Relaxed structures from a DFT study of these cases:
- an O vacancy with added H near the interface of HfO2 on Ge(001)
- an O vacancy near the interface of HfO2 on Ge(001)

They can include metastable forms and reference structures, such as a clean host or a free molecule. Learned potentials proposed many of the starting structures, and made any amorphous part.

A periodic cell (Ge88H5Hf37O85, charge -1), relaxed in r2SCAN:
215
Lattice="11.3521 0 0 0 11.3521 0 -0.0988 -0.4446 27.7928" pbc="T T T"
Ge 0.289 2.419 0.477
Ge 8.1 5.494 0.543
Ge 5.815 7.926 0.519
Ge 11.059 8.732 0.455
Ge 2.611 0.045 0.61
Ge 5.066 3.196 0.641
Ge 3.252 4.962 0.645
Ge 8.758 11.249 0.687
Ge 9.78 6.989 1.684
Ge 7.043 9.754 1.719
Ge 4.164 1.35 1.939
Ge 1.412 4.054 1.94
Ge 4.153 6.848 1.945
Ge 6.88 4.048 2.04
Ge 1.268 9.862 1.968
Ge 10.045 1.355 2.082
Ge 11.243 5.563 3.161
Ge 5.622 11.185 3.199
Ge 2.73 8.368 3.272
Ge 8.439 8.375 3.25
Ge 2.729 2.638 3.446
Ge 8.444 2.703 3.364
Ge 5.583 5.547 3.47
Ge 11.318 11.21 3.519
Ge 7.023 1.212 4.706
Ge 9.87 4.183 4.714
Ge 1.309 6.925 4.673
Ge 4.196 9.796 4.679
Ge 4.151 4.086 4.82
Ge 7.042 7.003 4.761
Ge 9.819 9.75 4.776
Ge 1.374 1.273 4.901
Ge 11.271 8.324 6.142
Ge 5.596 8.396 6.149
Ge 5.618 2.648 6.154
Ge 11.268 2.743 6.185
Ge 2.712 5.531 6.157
Ge 8.46 5.583 6.163
Ge 2.821 11.183 6.205
Ge 8.413 11.19 6.171
Ge 7.032 4.12 7.535
Ge 4.152 6.96 7.542
Ge 1.352 9.748 7.546
Ge 4.224 1.259 7.631
Ge 9.84 1.288 7.559
Ge 1.333 4.137 7.633
Ge 9.881 6.946 7.632
Ge 7.01 9.788 7.604
Ge 5.574 5.523 8.937
Ge 11.281 11.188 8.928
Ge 2.793 2.715 9.016
Ge 8.464 2.746 8.969
Ge 2.738 8.345 8.987
Ge 8.47 8.405 9.018
Ge 5.608 11.169 9.048
Ge 11.268 5.522 9.08
Ge 1.335 1.243 10.336
Ge 7.06 1.306 10.338
Ge 7.007 6.946 10.329
Ge 4.147 9.726 10.432
Ge 9.862 4.087 10.507
Ge 4.195 4.163 10.46
Ge 1.339 6.97 10.465
Ge 9.916 9.819 10.461
Ge 2.72 -0.153 11.774
Ge 8.529 0.003 11.785
Ge 5.651 2.663 11.77
Ge 8.396 5.605 11.809
Ge 5.599 8.289 11.801
Ge -0.002 2.605 11.851
Ge 2.723 5.564 11.903
Ge -0.043 8.379 11.939
Ge 7.024 9.913 12.987
Ge 4.049 1.378 13.118
Ge 7.108 4.043 13.19
Ge 1.404 4.011 13.295
Ge 9.841 6.949 13.32
Ge 9.93 1.252 13.406
Ge 4.247 6.884 13.356
Ge 1.365 9.861 13.359
Ge 5.487 -0.133 14.315
Ge 10.834 5.014 14.424
Ge 9.052 3.266 14.533
Ge 5.337 5.008 14.528
Ge 8.166 8.393 14.454
Ge 3.175 8.73 14.603
O 6.748 7.34 14.678
Ge 0.075 -0.034 14.934
Ge 2.827 2.632 14.881
O 4.333 3.667 15.246
O 4.402 10.019 15.179
H 1.084 1.09 15.335
H 6.297 0.548 15.441
H 11.197 5.277 15.877
O 6.018 5.286 16.161
O 8.157 8.882 16.195
O 8.714 3.073 16.276
O 3.212 5.715 16.321
O 2.682 8.472 16.254
O 10.813 10.664 16.467
O 8.566 6 16.672
Hf 6.736 7.218 16.72
O 0.167 7.812 16.946
O 5.06 8.042 17.261
O 4.41 0.703 17.377
Hf 1.981 6.844 17.406
Hf 4.217 9.829 17.421
O 2.196 10.704 17.367
O 8.283 0.58 17.542
O 5.863 3.047 17.476
Hf 7.589 4.253 17.459
Hf 4.271 4.521 17.518
O 2.559 3.252 17.829
O 6.237 10.389 17.77
O 0.414 5.598 17.937
Hf 0.487 9.602 17.933
Hf 6.335 1.148 17.986
Hf 2.561 1.208 18.034
Hf 9.961 6.786 18.11
Hf 8.329 9.911 18.052
O 5.9 5.611 18.484
O 7.727 7.796 18.487
O 0.55 1.415 18.642
Hf 9.772 1.628 18.643
O 10.001 8.793 18.61
O 2.969 5.604 18.828
O 10.53 3.601 18.935
O 1.988 8.273 18.863
O 8.069 2.769 18.999
O 8.436 5.308 18.959
Hf 1.114 4.094 19.108
O 9.838 -0.254 19.358
O 4.069 9.912 19.49
O 0.983 10.357 19.823
O 5.794 0.937 19.881
Hf 6.903 6.557 19.894
O 2.95 1.09 19.963
O 4.324 3.717 19.954
O 7.594 10.161 19.994
O 10.294 6.429 20.083
Hf 9.187 4.119 20.46
O 5.966 8.204 20.542
Hf 2.474 9.152 20.676
Hf 5.691 10.279 20.675
Hf 0.831 0.846 20.767
O 10.084 1.866 20.777
O 1.281 2.858 20.802
O 1.357 5.348 20.82
Hf 3.464 5.434 20.814
Hf 4.525 2.088 21.018
Hf 9.209 10.344 21.159
O 7.946 5.567 21.323
O 3.368 7.367 21.295
O 5.422 5.811 21.489
O 10.524 4.467 21.939
Hf 10.92 6.704 21.927
O 9.392 8.506 21.928
O 8.106 3.161 22.042
O 0.849 8.361 21.977
O 4.138 9.597 22.034
O 1.954 10.909 22.062
O 10.832 -0.207 22.172
O 5.39 0.368 22.315
O 8.234 0.262 22.407
Hf 5.132 7.771 22.384
Hf 1.052 3.973 22.517
O 3.237 1.808 22.551
O 5.385 3.189 22.646
O 3.089 4.456 22.558
Hf 6.802 4.612 22.707
O 6.741 9.309 22.728
Hf 9.539 1.894 22.784
O 0.269 2.091 23.242
Hf 0.602 9.836 23.35
Hf 3.575 -0.08 23.356
O 0.839 5.868 23.438
O 6.737 6.787 23.392
O 9.551 6.463 23.472
Hf 8.332 8.17 23.722
Hf 6.708 -0.208 23.885
Hf 3.809 3.271 24.032
O 2.422 9.763 24.247
O 4.555 7.515 24.32
O 9.453 3.377 24.439
O 10.339 9.034 24.392
O 9.426 0.907 24.638
O 1.762 3.689 24.596
O 7.267 4.679 24.664
O 4.95 10.478 24.687
O 2.971 1.394 24.945
O 6.861 1.57 24.91
O 7.992 9.892 24.927
O 0.34 -0.181 25.036
O 4.716 4.775 24.99
Hf 0.995 1.744 25.138
Hf 9.25 5.373 25.117
Hf 5.996 6.312 25.312
Hf 1.418 5.717 25.4
O 8.076 7.032 25.536
Hf 3.597 8.831 25.599
Hf 9.797 10.548 25.603
Hf 8.442 2.276 25.802
O 2.161 7.488 25.814
O 10.962 5.671 26.088
O 10.977 2.325 26.623
O 5.183 7.822 26.676
O 8.551 4.092 26.945
O 2.448 4.812 26.898
H 0.283 7.921 26.938
O 8.571 0.487 27.022
H 5.446 2.35 27.029
O 3.291 9.972 27.218
O 1.444 0.836 27.589
O 6.625 6.023 27.612
O 9.875 9.682 27.591

A periodic cell (Ge88H5Hf37O85, net moment 1 μB), relaxed in r2SCAN:
215
Lattice="11.3521 0 0 0 11.3521 0 -0.0988 -0.4446 27.7928" pbc="T T T"
Ge 0.261 2.432 0.498
Ge 5.778 7.941 0.539
Ge 11.045 8.732 0.469
Ge 2.587 0.064 0.617
Ge 5.04 3.214 0.638
Ge 3.22 4.983 0.633
Ge 8.06 5.515 0.578
Ge 8.738 11.244 0.726
Ge 9.759 6.998 1.698
Ge 7.018 9.757 1.736
Ge 4.147 1.364 1.939
Ge 1.393 4.069 1.944
Ge 4.124 6.854 1.956
Ge 1.254 9.872 1.972
Ge 10.029 1.36 2.101
Ge 6.849 4.051 2.053
Ge 11.226 5.573 3.166
Ge 5.602 11.198 3.202
Ge 2.712 8.38 3.277
Ge 8.421 8.382 3.26
Ge 2.716 2.653 3.445
Ge 8.426 2.712 3.369
Ge 5.561 5.556 3.474
Ge 11.309 11.216 3.527
Ge 7.01 1.218 4.705
Ge 9.856 4.189 4.714
Ge 1.294 6.934 4.671
Ge 4.183 9.804 4.679
Ge 4.138 4.092 4.82
Ge 7.028 7.004 4.763
Ge 9.809 9.757 4.773
Ge 1.367 1.282 4.9
Ge 5.61 2.655 6.148
Ge 2.703 5.54 6.146
Ge 11.259 8.331 6.136
Ge 5.588 8.404 6.145
Ge 11.258 2.749 6.179
Ge 8.449 5.587 6.162
Ge 2.815 11.193 6.202
Ge 8.405 11.195 6.161
Ge 9.832 1.288 7.548
Ge 7.026 4.119 7.53
Ge 4.147 6.961 7.53
Ge 1.342 9.756 7.532
Ge 4.225 1.265 7.622
Ge 1.33 4.144 7.615
Ge 9.873 6.953 7.622
Ge 7.013 9.791 7.59
Ge 5.573 5.529 8.926
Ge 11.271 11.188 8.919
Ge 2.79 2.722 8.995
Ge 8.46 2.742 8.959
Ge 2.734 8.351 8.962
Ge 8.466 8.41 9.008
Ge 5.62 11.176 9.028
Ge 11.271 5.531 9.054
Ge 1.336 1.249 10.309
Ge 7.073 1.294 10.337
Ge 7.01 6.947 10.317
Ge 4.192 4.161 10.439
Ge 1.333 6.983 10.437
Ge 4.163 9.725 10.386
Ge 9.87 4.093 10.468
Ge 9.914 9.816 10.455
Ge 2.718 -0.179 11.712
Ge 5.669 2.679 11.746
Ge 8.54 -0.008 11.799
Ge -0.018 2.598 11.815
Ge 8.418 5.602 11.774
Ge 5.59 8.29 11.775
Ge 2.745 5.6 11.866
Ge -0.038 8.38 11.93
Ge 4.109 1.291 13.043
Ge 7.021 9.888 12.975
Ge 7.141 4.044 13.154
Ge 1.311 4.118 13.211
Ge 4.249 6.895 13.347
Ge 9.847 6.939 13.302
Ge 1.408 9.851 13.315
Ge 9.957 1.257 13.401
Ge 5.505 -0.175 14.333
Ge 8.136 8.325 14.409
Ge 9.038 3.241 14.536
Ge 5.399 5.048 14.475
Ge 10.783 5.022 14.476
Ge 2.897 2.771 14.556
Ge 3.169 8.715 14.617
O 6.752 7.238 14.664
Ge 0.19 0.002 14.855
O 4.398 3.626 15.072
H 1.21 1.144 15.224
O 4.401 9.999 15.186
H 6.284 0.561 15.436
H 11.239 5.258 15.906
O 6.008 5.238 16.14
O 8.13 8.822 16.146
O 8.652 3.023 16.252
O 3.211 5.609 16.256
O 2.643 8.434 16.256
O 10.983 10.624 16.353
O 8.596 5.955 16.703
Hf 6.752 7.136 16.723
O 0.196 7.697 16.942
O 5.096 8.023 17.227
O 2.286 10.71 17.308
O 4.471 0.713 17.422
Hf 2.033 6.735 17.401
Hf 4.269 9.818 17.434
O 5.889 3.016 17.456
Hf 7.623 4.229 17.509
Hf 4.311 4.477 17.502
O 8.414 0.486 17.667
O 6.27 10.396 17.691
O 2.619 3.178 17.762
Hf 0.62 9.521 17.809
Hf 6.414 1.153 18.035
O 0.481 5.497 17.972
Hf 8.283 9.806 17.976
Hf 2.636 1.155 18.118
Hf 10.023 6.797 18.129
O 6.012 5.582 18.443
O 7.769 7.769 18.488
O 10.052 8.918 18.466
O 0.577 1.538 18.611
Hf 9.787 1.611 18.754
O 3.176 5.661 18.767
O 2.05 8.223 18.831
O 10.449 3.59 18.938
O 8.012 2.713 18.989
O 8.499 5.295 19.024
Hf 1.062 3.869 19.07
O 4.136 9.889 19.494
O 10.125 -0.113 19.727
O 1.118 10.357 19.687
O 5.835 0.911 19.907
O 4.359 3.68 19.931
Hf 6.944 6.538 19.921
O 7.655 10.195 19.948
O 3.008 1.073 20.017
O 10.391 6.656 20.07
Hf 9.157 4.075 20.542
O 6.019 8.202 20.563
Hf 0.682 0.713 20.742
O 1.446 5.145 20.671
Hf 2.485 9.125 20.66
Hf 5.734 10.274 20.725
O 1.185 2.71 20.846
Hf 3.481 5.392 20.762
O 9.986 2.019 20.869
Hf 4.549 2.073 21.048
O 3.359 7.332 21.288
Hf 9.137 10.355 21.27
O 7.977 5.595 21.377
O 5.444 5.808 21.462
O 10.541 4.591 21.887
Hf 10.835 6.782 21.979
O 0.833 8.396 21.977
O 9.374 8.503 21.997
O 4.12 9.589 22.03
O 1.899 10.903 22.05
O 8.067 3.195 22.12
O 10.774 -0.176 22.28
O 5.373 0.367 22.336
Hf 5.102 7.758 22.374
O 8.172 0.307 22.454
Hf 1.05 3.968 22.471
O 3.081 4.443 22.537
O 3.242 1.815 22.57
O 5.379 3.207 22.671
Hf 6.775 4.645 22.748
O 6.749 9.356 22.712
Hf 9.496 1.916 22.874
Hf 3.538 -0.069 23.348
O 0.193 2.163 23.325
O 0.847 5.902 23.375
O 6.701 6.812 23.413
Hf 0.584 9.843 23.386
O 9.504 6.47 23.539
Hf 8.29 8.174 23.786
Hf 6.671 -0.187 23.941
Hf 3.782 3.28 24.041
O 4.533 7.552 24.318
O 2.394 9.798 24.264
O 10.318 9.039 24.434
O 9.38 3.389 24.49
O 1.754 3.717 24.584
O 9.364 0.91 24.697
O 7.211 4.712 24.707
O 4.911 10.491 24.695
O 2.942 1.407 24.952
O 6.81 1.585 24.971
O 4.663 4.812 24.992
O 7.956 9.902 24.964
O 0.305 -0.154 25.066
Hf 0.972 1.775 25.17
Hf 9.2 5.38 25.181
Hf 5.944 6.332 25.337
Hf 1.404 5.738 25.358
O 8.028 7.054 25.584
Hf 3.57 8.853 25.608
Hf 9.777 10.553 25.641
O 2.125 7.517 25.787
Hf 8.396 2.277 25.868
O 10.955 5.679 26.062
O 10.94 2.346 26.652
O 5.135 7.833 26.698
O 2.414 4.857 26.894
H 0.259 7.918 26.947
H 5.434 2.364 27.032
O 8.521 4.111 26.984
O 8.536 0.487 27.069
O 3.264 9.99 27.226
O 1.422 0.861 27.603
O 6.584 6.034 27.64
O 9.854 9.684 27.62

A periodic cell (Ge88H5Hf37O85, charge -1), relaxed in r2SCAN:
215
Lattice="11.3521 0 0 0 11.3521 0 -0.0988 -0.4446 27.7928" pbc="T T T"
Ge 0.297 2.421 0.472
Ge 8.108 5.49 0.548
Ge 5.827 7.926 0.522
Ge 11.062 8.732 0.458
Ge 2.618 0.044 0.611
Ge 5.071 3.2 0.645
Ge 3.255 4.959 0.641
Ge 8.757 11.252 0.693
Ge 9.782 6.993 1.687
Ge 7.044 9.76 1.723
Ge 4.164 1.356 1.941
Ge 1.414 4.059 1.94
Ge 4.149 6.858 1.931
Ge 6.882 4.055 2.043
Ge 1.269 9.869 1.966
Ge 10.045 1.368 2.075
Ge 11.248 5.573 3.16
Ge 5.623 11.197 3.2
Ge 2.734 8.379 3.266
Ge 8.443 8.385 3.252
Ge 2.732 2.648 3.449
Ge 8.448 2.715 3.363
Ge 5.585 5.566 3.457
Ge 11.318 11.224 3.509
Ge 7.026 1.229 4.702
Ge 9.87 4.199 4.711
Ge 1.311 6.943 4.667
Ge 4.192 9.812 4.676
Ge 4.159 4.108 4.806
Ge 7.038 7.021 4.761
Ge 9.821 9.77 4.769
Ge 1.365 1.285 4.896
Ge 5.621 2.673 6.143
Ge 2.724 5.554 6.142
Ge 11.273 8.346 6.135
Ge 5.6 8.426 6.149
Ge 11.266 2.761 6.181
Ge 8.46 5.602 6.158
Ge 2.812 11.199 6.198
Ge 8.416 11.21 6.165
Ge 7.038 4.137 7.532
Ge 4.152 6.99 7.534
Ge 1.345 9.769 7.549
Ge 4.213 1.291 7.605
Ge 9.839 1.307 7.559
Ge 1.343 4.163 7.607
Ge 9.874 6.977 7.62
Ge 7.011 9.825 7.604
Ge 11.274 -0.143 8.938
Ge 5.583 5.558 8.922
Ge 5.6 -0.126 9.027
Ge 2.783 2.734 8.998
Ge 8.462 2.759 8.974
Ge 11.288 5.559 9.04
Ge 2.741 8.372 8.987
Ge 8.475 8.447 9.013
Ge 1.334 1.272 10.337
Ge 7.009 6.988 10.316
Ge 7.045 1.335 10.355
Ge 4.186 4.195 10.422
Ge 4.142 9.792 10.403
Ge 9.91 4.109 10.456
Ge 1.317 7.015 10.459
Ge 9.9 9.857 10.483
Ge 8.463 5.638 11.728
Ge 2.682 -0.151 11.783
Ge 8.52 0.051 11.819
Ge 5.65 2.745 11.76
Ge 5.57 8.345 11.763
Ge -0.042 2.592 11.854
Ge 2.703 5.577 11.854
Ge 0 8.472 11.965
Ge 4.12 1.346 13.05
Ge 7.021 9.907 13.003
Ge 7.193 4.089 13.119
Ge 1.328 4.092 13.239
Ge 4.116 6.993 13.274
Ge 9.883 6.97 13.279
Ge 9.986 1.201 13.476
Ge 1.255 10.047 13.473
Ge 5.5 -0.135 14.348
Ge 5.828 5.64 14.327
Ge 9.065 3.243 14.507
Ge 10.792 5.04 14.451
Ge 8.206 8.371 14.456
Ge 2.891 2.748 14.585
Ge 3.08 8.827 14.589
O 6.784 7.23 14.68
O 4.38 10.047 15.188
Ge 0.178 0.225 15.352
O 4.202 3.493 15.439
H 6.284 0.582 15.465
H 2.036 1.823 15.508
H 11.22 5.318 15.881
O 5.969 5.304 16.076
O 8.676 3.081 16.237
O 3.103 5.74 16.219
O 8.091 8.826 16.19
O 2.682 8.486 16.253
O 10.668 10.643 16.64
O 8.559 5.992 16.687
Hf 6.713 7.191 16.834
O 0.145 7.828 16.993
Hf 4.205 4.473 17.279
O 5.025 8.028 17.256
O 4.373 0.674 17.388
Hf 1.963 6.854 17.4
Hf 4.182 9.817 17.426
O 2.14 10.684 17.409
O 5.883 3.039 17.481
Hf 7.58 4.223 17.476
O 8.258 0.583 17.584
O 6.231 10.368 17.748
O 2.513 3.192 17.785
O 0.402 5.587 17.926
Hf 6.3 1.128 17.987
Hf 0.422 9.596 18.045
Hf 2.543 1.175 18.107
Hf 9.959 6.744 18.134
Hf 8.334 9.911 18.053
O 5.942 5.626 18.394
O 7.692 7.792 18.526
O 0.545 1.362 18.704
Hf 9.777 1.6 18.675
O 9.959 8.73 18.694
O 2.967 5.539 18.763
O 10.544 3.575 18.929
O 1.98 8.253 18.898
O 8.095 2.777 19.018
O 8.433 5.301 18.971
Hf 1.129 4.085 19.086
O 9.842 -0.304 19.364
O 4.07 9.888 19.499
O 5.789 0.907 19.887
Hf 6.884 6.512 19.912
O 0.977 10.335 19.902
O 2.951 1.048 20.022
O 4.328 3.67 20.003
O 7.589 10.15 19.991
O 10.303 6.345 20.106
Hf 9.214 4.123 20.463
O 5.969 8.178 20.555
Hf 2.48 9.12 20.704
Hf 5.691 10.252 20.687
Hf 0.839 0.844 20.837
O 10.093 1.834 20.789
O 1.291 2.852 20.792
O 1.38 5.329 20.806
Hf 3.472 5.395 20.766
Hf 4.538 2.057 21.051
Hf 9.206 10.305 21.166
O 7.956 5.552 21.336
O 3.382 7.332 21.288
O 5.435 5.778 21.466
Hf 10.923 6.683 21.947
O 9.399 8.468 21.938
O 8.123 3.147 22.045
O 10.542 4.445 21.961
O 0.858 8.334 22.001
O 4.138 9.567 22.054
O 1.954 10.893 22.116
O 10.819 -0.244 22.197
O 5.388 0.339 22.332
O 8.232 0.239 22.41
Hf 5.125 7.737 22.388
Hf 1.074 3.96 22.508
O 3.234 1.795 22.576
O 3.109 4.457 22.559
O 5.399 3.161 22.678
Hf 6.815 4.586 22.714
O 6.748 9.283 22.735
Hf 9.54 1.871 22.789
O 0.288 2.053 23.212
Hf 3.576 -0.097 23.388
O 0.852 5.858 23.44
O 6.733 6.755 23.396
Hf 0.605 9.81 23.373
O 9.554 6.439 23.485
Hf 8.332 8.145 23.733
Hf 6.713 -0.232 23.892
Hf 3.81 3.267 24.039
O 4.556 7.493 24.329
O 2.424 9.741 24.277
O 9.468 3.357 24.445
O 10.336 9.009 24.409
O 9.426 0.892 24.644
O 1.755 3.671 24.587
O 7.274 4.65 24.674
O 4.957 10.455 24.705
O 6.862 1.55 24.911
O 7.992 9.869 24.938
O 0.337 -0.2 25.049
O 2.968 1.376 24.965
O 4.719 4.76 25.013
Hf 0.994 1.728 25.132
Hf 9.257 5.349 25.129
Hf 6 6.292 25.32
Hf 1.424 5.7 25.402
O 8.078 7.009 25.541
Hf 3.607 8.811 25.616
Hf 9.793 10.532 25.61
Hf 8.437 2.265 25.803
O 2.175 7.462 25.842
O 10.969 5.659 26.094
O 10.985 2.32 26.619
O 5.205 7.817 26.676
O 2.447 4.768 26.888
H 0.279 7.918 26.938
O 8.567 0.48 27.024
H 5.453 2.354 27.033
O 8.559 4.08 26.955
O 3.304 9.958 27.234
O 1.449 0.833 27.59
O 6.631 6.015 27.621
O 9.872 9.68 27.601

A periodic cell (Ge88H5Hf37O85, net moment 1 μB), relaxed in r2SCAN:
215
Lattice="11.3521 0 0 0 11.3521 0 -0.0988 -0.4446 27.7928" pbc="T T T"
Ge 0.293 2.435 0.476
Ge 5.818 7.94 0.522
Ge 11.066 8.743 0.459
Ge 2.611 0.059 0.609
Ge 5.072 3.217 0.639
Ge 3.249 4.976 0.629
Ge 8.101 5.507 0.552
Ge 8.757 11.262 0.706
Ge 9.784 7.004 1.684
Ge 7.043 9.769 1.723
Ge 4.167 1.369 1.931
Ge 1.417 4.073 1.937
Ge 4.147 6.868 1.932
Ge 6.882 4.066 2.044
Ge 1.272 9.882 1.968
Ge 10.05 1.38 2.081
Ge 11.253 5.586 3.156
Ge 8.448 8.396 3.248
Ge 5.627 11.211 3.195
Ge 2.738 8.394 3.264
Ge 2.739 2.661 3.441
Ge 8.453 2.729 3.361
Ge 5.589 5.579 3.455
Ge 11.327 11.237 3.513
Ge 7.033 1.239 4.696
Ge 9.878 4.21 4.708
Ge 1.319 6.954 4.662
Ge 4.203 9.824 4.672
Ge 4.167 4.117 4.8
Ge 7.047 7.03 4.757
Ge 9.829 9.779 4.763
Ge 1.381 1.297 4.895
Ge 5.634 2.686 6.135
Ge 2.736 5.566 6.131
Ge 5.612 8.437 6.144
Ge 11.284 8.359 6.126
Ge 11.278 2.772 6.176
Ge 8.47 5.612 6.155
Ge 2.831 11.211 6.197
Ge 8.429 11.222 6.156
Ge 7.049 4.145 7.527
Ge 4.167 6.995 7.524
Ge 1.36 9.78 7.538
Ge 4.239 1.302 7.602
Ge 9.85 1.317 7.55
Ge 1.361 4.174 7.596
Ge 9.891 6.988 7.61
Ge 7.031 9.834 7.594
Ge 11.292 -0.13 8.924
Ge 5.599 5.567 8.917
Ge 5.637 -0.113 9.022
Ge 2.808 2.751 8.985
Ge 8.477 2.768 8.967
Ge 11.306 5.569 9.024
Ge 2.757 8.38 8.97
Ge 8.489 8.45 9.003
Ge 1.356 1.288 10.314
Ge 7.029 6.993 10.312
Ge 7.075 1.349 10.368
Ge 9.923 4.127 10.436
Ge 4.209 4.203 10.419
Ge 1.343 7.014 10.442
Ge 4.176 9.792 10.371
Ge 9.924 9.862 10.462
Ge 2.74 -0.123 11.729
Ge 8.484 5.645 11.726
Ge 5.596 8.358 11.749
Ge 8.543 0.026 11.821
Ge 0.004 2.638 11.821
Ge 5.664 2.751 11.771
Ge 2.727 5.587 11.848
Ge -0.013 8.442 11.935
Ge 7.032 9.911 13.016
Ge 4.135 1.349 13.059
Ge 7.221 4.092 13.12
Ge 1.343 4.123 13.242
Ge 4.162 6.985 13.255
Ge 9.883 6.979 13.298
Ge 9.982 1.301 13.421
Ge 1.396 9.938 13.353
Ge 5.871 5.655 14.324
Ge 5.519 -0.125 14.36
Ge 9.085 3.294 14.544
Ge 10.821 5.067 14.471
Ge 8.209 8.384 14.478
Ge 2.832 2.702 14.58
Ge 3.158 8.786 14.608
O 6.797 7.234 14.693
Ge 0.184 0.072 14.984
O 4.404 10.049 15.195
H 1.874 1.716 15.386
H 6.302 0.587 15.475
O 4.126 3.353 15.519
H 11.25 5.322 15.903
O 5.953 5.293 16.065
O 3.127 5.711 16.181
O 2.674 8.49 16.249
O 8.072 8.84 16.201
O 8.696 3.079 16.257
O 10.881 10.692 16.44
O 8.557 5.989 16.686
Hf 6.715 7.183 16.853
O 0.191 7.789 16.924
O 5.035 8.043 17.248
Hf 4.202 4.435 17.278
O 4.406 0.717 17.426
Hf 1.993 6.812 17.376
Hf 4.216 9.844 17.448
O 2.21 10.719 17.365
O 5.901 3.057 17.478
Hf 7.598 4.24 17.496
O 8.289 0.564 17.555
O 2.483 3.188 17.783
O 6.229 10.394 17.759
O 0.407 5.577 17.924
Hf 0.534 9.571 17.925
Hf 6.336 1.162 18.023
Hf 2.567 1.186 18.127
Hf 9.985 6.786 18.106
Hf 8.302 9.912 18.094
O 5.997 5.639 18.392
O 7.725 7.791 18.541
O 9.998 8.823 18.49
O 0.532 1.351 18.675
Hf 9.773 1.586 18.675
O 3.003 5.536 18.733
O 2.011 8.257 18.844
O 10.514 3.563 18.933
O 8.053 2.738 19.005
O 8.485 5.291 18.997
Hf 1.096 4.062 19.087
O 9.796 -0.276 19.429
O 4.07 9.893 19.509
O 0.974 10.319 19.828
O 5.797 0.906 19.914
Hf 6.918 6.517 19.934
O 2.942 1.041 20.039
O 4.33 3.651 19.974
O 7.567 10.133 20.013
O 10.349 6.573 20.063
Hf 9.171 4.049 20.484
O 5.972 8.172 20.567
Hf 3.478 5.382 20.74
Hf 2.458 9.111 20.691
Hf 5.673 10.252 20.72
Hf 0.808 0.814 20.803
O 10.055 1.866 20.803
O 1.252 2.821 20.791
O 1.396 5.299 20.761
Hf 4.53 2.057 21.063
Hf 9.156 10.333 21.221
O 3.371 7.322 21.259
O 7.973 5.534 21.352
O 5.438 5.77 21.455
O 10.536 4.506 21.889
Hf 10.876 6.722 21.941
O 0.848 8.349 21.998
O 9.374 8.49 21.962
O 8.096 3.133 22.071
O 4.109 9.556 22.057
O 1.929 10.886 22.089
O 10.8 -0.221 22.199
O 5.362 0.337 22.349
O 8.195 0.259 22.446
Hf 5.099 7.727 22.384
Hf 1.06 3.975 22.488
O 3.096 4.446 22.531
O 3.217 1.795 22.579
O 5.385 3.164 22.679
Hf 6.797 4.591 22.729
O 6.726 9.297 22.747
Hf 9.527 1.87 22.82
O 0.254 2.091 23.233
Hf 3.546 -0.092 23.386
O 0.832 5.867 23.417
O 6.712 6.759 23.396
Hf 0.586 9.819 23.375
O 9.524 6.45 23.493
Hf 8.304 8.153 23.755
Hf 6.679 -0.226 23.927
Hf 3.788 3.27 24.037
O 4.537 7.503 24.328
O 2.397 9.754 24.277
O 9.441 3.368 24.448
O 10.32 9.022 24.416
O 1.747 3.688 24.575
O 9.407 0.902 24.665
O 7.25 4.659 24.687
O 4.922 10.462 24.715
O 6.84 1.556 24.939
O 0.319 -0.18 25.044
O 2.951 1.388 24.965
O 4.696 4.771 24.998
O 7.973 9.882 24.956
Hf 0.978 1.748 25.138
Hf 9.236 5.36 25.138
Hf 5.975 6.299 25.324
Hf 1.407 5.712 25.385
O 8.053 7.021 25.55
Hf 3.587 8.82 25.616
Hf 9.784 10.54 25.623
Hf 8.419 2.275 25.82
O 2.149 7.475 25.827
O 10.956 5.672 26.086
O 10.975 2.339 26.626
O 5.181 7.822 26.678
O 2.435 4.79 26.881
H 0.284 7.935 26.938
O 8.56 0.493 27.04
H 5.463 2.37 27.031
O 8.55 4.095 26.96
O 3.287 9.964 27.233
O 1.441 0.846 27.59
O 6.62 6.027 27.626
O 9.871 9.691 27.61
